GeHfMo(001) slab (space group Pnma), t_film = 4.1 Å by r2SCAN+D3(BJ) → work function 4.44 eV
GeScTb(001) slab (space group I4/mmm), t_film = 7.7 Å by DFT (PBEsol) → work function 2.44 eV
Nb8Pt, (110) film, about 14 Å thick, with Ta for the outermost Nb by DFT (r2SCAN) → work function 4.84 eV
SrCa2Pd2 (space group P4/mbm), (100) surface, 7.9 Å film by WC → work function 1.15 eV
FeNb2V3(10-10) slab (space group P6_3/mmc), t_film = 4.3 Å by DFT (r2SCAN) → work function 4.12 eV
ordered Ba0.5Sr1.5Zn(110) slab (space group C2/m), t_film = 4.3 Å by hybrid DFT (HSE06) → work function 2.34 eV
Ni8Ta5(10-11) slab (space group R-3m), t_film = 12.2 Å by hybrid DFT (HSE06) → work function 4.58 eV
MoNb2W2(010) slab (space group Fmm2), t_film = 6.8 Å by DFT (PBEsol) → work function 4.79 eV
Pt4RuW5(101) slab (space group P4/mmm), t_film = 10.8 Å by DFT-LDA → work function 4.96 eV
BiZr(001) slab (space group P2_13), t_film = 8.6 Å by r2SCAN+rVV10+SOC → work function 3.94 eV
La2Sr(10-10) slab (space group P-3m1), t_film = 13.1 Å by r2SCAN+SOC → work function 2.76 eV
Ge4Ni3(001) slab (space group C2/m), t_film = 4.7 Å by hybrid DFT (HSE06) → work function 4.55 eV
ordered Ta2W0.5Mo0.5(110) slab (space group P4/mmm), t_film = 4.5 Å by hybrid DFT (HSE06) → work function 4.70 eV
Ca2AgGaN (space group P21/m), (001) surface, 22.1 Å film by N12 → work function 2.33 eV
Fe2NpSi2(100) slab (space group I4/mmm), t_film = 3.9 Å by PBEsol+SOC (remark: doubtful) → work function 4.42 eV
Mg2PtSn(110) slab (space group P4/mmm), t_film = 8.9 Å by vdW-DF2 → work function 4.34 eV
La3GeN, (100) film, about 10 Å thick (on the ordered crystal's own axes), with Lu for the outermost La by DFT (PBEsol) → work function 2.50 eV
ordered Hf0.5Ti0.5Ni, film, in (11-20) orientation,, film thickness ~8 Å, plane indexed on the ordered lattice, Pd replacing the outermost Ni atoms by hybrid DFT (HSE06) → work function 4.09 eV
RhCo3Pt, (11-20) film, about 8 Å thick by DFT (r2SCAN) → work function 4.68 eV
CoAg2Cu (space group R3m), (11-20) surface, 5.4 Å film by DFT (PBEsol) → work function 4.36 eV
RhSrZn(010) slab (space group Pnma), t_film = 9.0 Å by DFT (r2SCAN) → work function 3.02 eV
BaLaTe2(10-10) slab (space group R-3m), t_film = 8.0 Å by DFT (PBEsol) → work function 3.05 eV
AgAuMgTi(110) slab (space group F-43m), t_film = 4.6 Å by DFT (PBEsol) → work function 4.21 eV
Ag2GeTe3 (space group Imm2), (100) surface, 8.9 Å film by DFT (PBEsol) → work function 4.88 eV
ZrCuGa (space group F-43m), (110) surface, 12.5 Å film by DFT (PBEsol) → work function 3.96 eV
BaCaGe (space group Pnma), (100) surface, 17.0 Å film by DFT-LDA (remark: doubtful) → work function 3.74 eV
Ag2FeLa5(010) slab (space group Pbam), t_film = 6.1 Å by HISS+SOC → work function 3.11 eV
YNpSb2 (space group P4/mmm), (110) surface, 6.1 Å film by PBEsol+SOC → work function 4.07 eV
PoZr(10-10) slab (space group P6_3/mmc), t_film = 9.8 Å by BLYP → work function 3.23 eV
Ge2NiYZn(100) slab (space group I-4m2), t_film = 4.0 Å by HISS (remark: doubtful) → work function 4.16 eV
CoHfRhSc(110) slab (space group F-43m), t_film = 4.5 Å by HISS → work function 3.86 eV
Rh2Zn(001) slab (space group I4/mmm), t_film = 21.9 Å by r2SCAN+rVV10 → work function 5.19 eV